First-principles data

Q: What does RPBE//r2SCAN+rVV10 give for the reaction Si2H6(g) + H* → SiH3* + SiH4(g) (exchange with a surface group; the molecule's Si atom gives one of its own H atoms to the leaving group, and takes the surface's) at a surface Si atom on Si(110):H (1.25 nm² cell) (remark: not checked against measurements)?
A: The adsorption energy of the reactant before it reacts (negative values mean binding) is 0.13 eV, the overall reaction energy, from separated reactants to separated products is 0.09 eV, the reaction energy from separated reactants to adsorbed products, before desorption is 0.19 eV and the desorption energy E_des (gaseous product) is -0.09 eV.

Task: estimate the r2SCAN+rVV10 result for the reaction MoO2Cl2 → MoOCl2* + O* at a full inhibitor layer of methanethiol (bound by MeSH → CH3S* + ½ H2; 7.8 per nm²), less one molecule per cell, on bare Mo(110) surface (1.54 nm² cell) (remark: not checked against measurements; a higher saddle may lie on the way; the inhibitors move aside, over an unknown barrier).
Answer: E_TS relative to the separated reactants -2.74 eV and transition-state destabilization by the inhibitor (positive if raised), inhibited minus uninhibited surface at their respective best sites 2.42 eV

Q: What does r2SCAN with half a core hole give for an O atom (neighbours Ga at 1.84 Å (which has 4 O), Ga at 1.85 Å (4 O), In at 2.16 Å (5 O); 2.94 Å from the defect) at an O vacancy (charge 0; the missing O was bonded to 2 Ga and 1 Zn; nearest metals Zn at 1.4 Å, Ga at 1.7 Å, Ga at 2.8 Å, Ga at 3.6 Å and In at 3.7 Å) in amorphous InGaZnO4 with a low mass density of 5.24 g cm⁻³ (1 eV broadening, energy scale calibrated to ZnO's measured peak) (remark: not checked against measurements; a learned potential made the glass)?
A: The absolute height of the 1st of 2 peaks in the oxygen K-edge absorption spectrum is 1.04 Mb and the oxygen K-edge photoabsorption cross section at peak 2 of 2 is 1.01 Mb.

Task: estimate the r2SCAN-D4//ωB97X-D3(BJ) result for the gas-phase ligand exchange TiI4 + TiCl4 → TiClI3 + TiCl3I (remark: not checked against measurements).
Answer: heat of reaction ΔH at 298 K -0.6 kJ/mol

Task: estimate the HSE06 on r2SCAN geometries result for an O atom (bonded to 1 In and 2 Zn; 3.04 Å from the defect) at an O vacancy (charge +2; the missing O was bonded to 1 Ga and 3 Zn; nearest metals Zn at 2.2 Å, Zn at 2.4 Å, Ga at 2.7 Å, Zn at 2.9 Å and In at 3.5 Å) in amorphous In-Ga-Zn oxide (In:Ga:Zn = 1:2:1) (remark: such values missed their lab check; a learned potential made the glass).
Answer: ¹⁷O quadrupolar coupling constant C_Q 4.40 MHz

Task: estimate the r2SCAN with HSE06 band edges result for the Ag interstitial in ferroelectric orthorhombic zirconium(IV) oxide (in the growth that favours it most, with chemical potentials relative to the elements of 0 eV for Ag) (remark: a lower state may be missing; not checked against measurements).
Answer: defect formation energy of the +3 charge state for E_F at the valence band edge 0.25 eV, defect formation energy of the +2 charge state for E_F at the valence band edge 1.24 eV, defect formation energy of the +1 charge state for E_F at the valence band edge 2.68 eV, defect formation energy of the 0 charge state for E_F at the valence band edge 7.07 eV, defect formation energy of the -1 charge state for E_F at the valence band edge 11.10 eV and formation energy ΔE_f with the Fermi level at the center of the bandgap 5.43 eV

Q: What does RPBE + defect scattering theory give for Sb at a substitutional site in columbium (Im-3m)?
A: The Δρ_0/c in the dilute limit is 5.79 μΩ cm per at.%.

Q: What does rev-vdW-DF2 give for PhEt adsorbed on Ru(10-15) (PhEt: ethylbenzene)?
A: The minimum adsorbate–surface C–Ru distance is 2.18 Å and the max. C-C bond length (adsorbate) is 1.53 Å.

Q: What does rev-vdW-DF2 give for the surface reaction SiH2I_ads → SiHI_ads + H_ads on single-crystal Cu(111)?
A: The d(Si–H) at the transition state for the bond being cleaved is 2.10 Å, the ν_imag of the transition state (magnitude, slab frozen) is 508 cm⁻¹, the net QTAIM charge on the adsorbate in the transition state is -0.09 e and the ZPE difference between transition state and initial state is -0.07 eV.

Task: estimate the LAK on r2SCAN geometries result for an H atom (neighbours Ga at 1.62 Å (which has 3 O), In at 2.01 Å (5 O); nearest O at 2.65 and 2.71 Å) at an O vacancy holding one H (charge +1; as H on metal; the missing O was bonded to 1 In and 2 Ga; nearest metals Ga at 1.7 Å, In at 2.2 Å, Ga at 2.8 Å, In at 3.4 Å and Ga at 3.6 Å) in a-InGaO (In:Ga = 1:1) (remark: such values missed their lab check, which had only other elements; a learned potential made the glass; includes a lasting rearrangement of the glass).
Answer: ²H NMR quadrupolar coupling parameter C_Q 0.084 MHz and EFG tensor asymmetry 0.17

Q: What does HSE06 ΔSCF on r2SCAN+rVV10 geometries give for a C atom (in C2H5S; bonded to 3 H and C) of the adsorbed product of the step OH* + EtSH → SEt* + H2O on hydroxylated (0001) surface of hexagonal La2O3 with 10.0 OH groups per nm² (coverage 0.83 per nm²) (remark: not checked against measurements; one of several forms of this termination; the surface is metastable, as it has a lower form; the product may have lower forms; a little less sure, as it converged slowly)?
A: The ΔE_B(C 1s) relative to C bonded to 3 H and C in C2H5SH(g) is -1.62 eV.

Q: What does ωB97X-D3(BJ) give for gaseous V(SiH3)3 (name: tris(silyl)vanadium)?
A: The zero-point vibrational energy (ZPVE) is 1.988 eV.

Task: estimate the r2SCAN ΔSCF on HSE06 geometries result for an O atom (bonded to 3 Al at 1.76 to 1.86 Å; 2.9 Å from the defect's centre; 1.3 Å into the amorphous Al2O3 from the interface at the N face (000-1) of Al0.25Ga0.75N) at an O vacancy (charge 0; 3.9 Å into the amorphous Al2O3 from the interface at the N face (000-1) of Al0.25Ga0.75N) in a stack of Al2O3 on (0001)-oriented Al0.25Ga0.75N (remark: atoms' shifts narrowly missed their lab check; one small model of the interface; the glass has partly ordered).
Answer: XPS binding-energy shift of O 1s from the same atom's defect-free value -0.33 eV

Q: What does harmonic transition-state theory on r2SCAN+rVV10//rev-vdW-DF2 give for the reaction CCHCHCCCHO* + O* → CCHCHCCCO* + OH* on the Ir(211) surface (remark: the same calculation in rev-vdW-DF2 missed its lab check on barriers)?
A: The lg(k_f/s⁻¹) at 200 °C, site-normalised, unit coverages is -4.4, the lg(k_f/s⁻¹) at 300 °C, site-normalised, unit coverages is -1.3, the lg(k_f/s⁻¹) at 400 °C, site-normalised, unit coverages is 0.8 and the log10 of the reverse reaction rate per site in s⁻¹ at unit coverages and 300 °C is -1.2.

Q: What does PBE0-D3(BJ) on r2SCAN+rVV10 geometries give for the reaction Si-O + HF → Si-F + H-O of one molecule with one Si-O bond in amorphous SiO2 with one OH group to six Si (modelled as Si36O75H6) (at one 1.64 Å bond picked for a low transition state, with the attacked Si bonded to 4 O, and the leaving O to 2 Si at an angle of 120° to the bond) (remark: the same calculation in r2SCAN+rVV10 missed its lab check on reaction energies; the glass is a bond-switching model; counted from a lower form of the glass)?
A: The energy change on reaction, starting from the free gas and the gas-free glass (negative when favoured) is -0.57 eV.

Q: What does HSE06 ΔSCF on r2SCAN+rVV10 geometries give for a surface Ga atom (bonded to 3 N, and to Br of the adsorbate; 0.1 Å above the adsorbate-free surface's top heavy atom) beside reacted HBr (split into Br (on Ga) and H (on N)) on bare GaN(10-10) (coverage 1.01 per nm²) (remark: its lab check passed, but had no case like this; other products may be lower)?
A: The XPS chemical shift of Ga 2p3/2 from the substrate component is 0.63 eV.

Task: estimate the transition-state theory on optB88-vdW//r2SCAN+rVV10 result for the reaction OH* + CF3COOH → O2CCF3* + H2O on amorphous HfO2 with 6.7 OH per nm² (1.19 nm² cell, gas at 10 Pa) (remark: r2SCAN+rVV10 missed its lab check on sticking probabilities; an upper limit; no saddle was found; one patch of a glass that a learned potential made; with estimated vibrations).
Answer: decadic logarithm of the reaction probability per incident molecule at 250 °C 0.0

Task: estimate the transition-state theory on r2SCAN+rVV10 (no better than guessing on published processes) result for the initial uptake of tricarbonyl(trimethylenemethane)ruthenium after the inhibitor (dimethylamino)trimethylsilane (100 Pa; a full layer wherever it stays) on clean Ru(0001) surface versus an a-Ta2O5 surface with 4.7 OH groups per nm² (precursor at 10 Pa) (remark: this method missed its lab check on sticking probabilities; first steps on ideal surfaces, not a film's selectivity; one patch of a glass that a learned potential made; the slab has a lower form; this approach missed its lab check on selectivity; uptake on Ru(0001) is rough).
Answer: log10 uptake rate on Ru(0001) minus log10 uptake rate on Ta2O5 at 150 °C 55.4

Q: What does r2SCAN give for fcc-Cu(111)/hcp-Ti(0001)/fcc-Cu(111) with a 4-atomic-layer Ti film (listed from the bottom up, matched at 4:3:4 surface cells, strained by up to 0.4%, each crystal's close-packed rows turned from the last one's by 30° then 30°, the two leads twinned) (remark: an idealized interface)?
A: The out-of-plane separation Δz between adjacent Ti and upper Cu layers is 2.27 Å and the closest Ti–Cu contact distance between the Ti and the overlying Cu is 2.49 Å.

Q: What does HSE06 ΔSCF on r2SCAN+rVV10 geometries give for an I atom (bonded to Hf; one of 4 alike) of intact adsorbed HfI4 on α-cristobalite SiO2(101) surface with 4.9 single silanol groups per nm² (coverage 0.61 per nm²) (remark: its lab check passed, but had no case like this)?
A: The E_B(I 3d5/2) (adsorbate-free surface E_vac = 0, calibrated to one experimental line) is 625.26 eV.

Q: What does scalar-relativistic r2SCAN give for a two-atom system of uncharged Zr and Pt in free space (lowest electronic state found, classical scattering by the repulsive part of the potential, Zr striking Pt at rest, by laboratory energy) (remark: not checked against measurements)?
A: The −(1/N)(dE/dx)_n at E = 147 eV is 313 eV Å², the −(1/N)(dE/dx)_n at E = 440 eV is 634 eV Å², the −(1/N)(dE/dx)_n at E = 1468 eV is 1250 eV Å² and the −(1/N)(dE/dx)_n at E = 4403 eV is 2090 eV Å².

Task: estimate the r2SCAN+rVV10 result for aniline adsorbed on bare α-MoO3(010) (coverage 0.77 per nm², intact) (remark: the gap nearly closes, so it's sensitive to the cell and method).
Answer: Bader net charge on the adsorbed molecule or its fragments 0.54 e, ΔE_vac on adsorption -1.20 eV and magnitude of the net Hirshfeld spin moment on the adsorbate 0.52 μ_B

Task: estimate the PBEsol on rescaled r2SCAN geometries result for titanium trialuminide (I4/mmm) (D022 structure) (remark: not checked against measurements).
Answer: bulk Sharvin conductance per unit area in the [001] direction at room temperature 0.501 ×10¹⁵ S/m²

Task: estimate the r2SCAN+rVV10 result for Sc-doped rutile TiO2 with 2 Sc replacing Ti and 1 O vacancy per 8 formula units (lowest arrangement found, (110) film at 0% biaxial strain, space group Imm2) (remark: not checked against measurements; for one orientation of the dopants).
Answer: strain-induced energy change ΔE from the zero-stress state 0.0 meV per formula unit and average in-plane stress (tensile positive) 0.0 GPa